DFT results

With PBE+U, we obtain for Rb2CoZnF6 in P4/mmm a ΔEf of -2.73 eV per atom.
Calculations on SnPt3S4 in Pmmm with LDA yield a ΔEf of -0.42 eV per atom.
With PBE+U, we obtain for orthorhombic LuCo7O12 in Immm a largest on-site spin moment of 1.980 μ_B.
Calculations on monoclinic SnGeSiN4 in Pm (+1% uniaxial strain along [100]) with PBEsol yield a longest Ge bond length in the first coordination shell of 1.887 Å and a strain averaged over the two transverse directions of -0.255 %.
Calculations on Hg6ZnS7 in I-4m2 with Stillinger-Weber (force field) yield a Hill shear modulus of 22.10 GPa, a VRH-averaged elastic modulus E of 60.06 GPa, an elastic tensor component C11 of 109.8 GPa, an elastic tensor component C12 of 47.21 GPa, an elastic tensor component C13 of 57.83 GPa and an elastic tensor component C33 of 94.26 GPa.
Calculations on rock-salt HgS in Fm-3m with PBEsol yield a mean density of states in a window of roughly ±0.2 eV centred on EF of 0.458 states/eV per atom and a mean magnitude of the group velocity on the Fermi surface of 5.767 10⁵ m/s.
Calculations on tetragonal HfZr2NbO8 in P-4m2 (+3% uniaxial strain along [100], other dimensions held) with PBEsol yield a mean nearest-neighbour distance of 2.070 Å, a shortest bond length from Nb to its first coordination sphere of 2.039 Å and a longest Nb bond length in the first coordination shell of 2.072 Å.
Calculations on monoclinic Nb2CN in C2/m with LDA yield a mean density of states in a window of roughly ±0.2 eV centred on EF of 0.351 states/eV per atom.